First-principles data

According to AM05, HfTiNbMn3 (I4/mmm) has a magnetic moment per atom of 0.22 μ_B/atom.
According to HSE06, Al replacing Ta (AlTa) in TiAl3-type TaPd3 (1-in-9 replacement) has a substitution energy E_sub of -0.53 eV.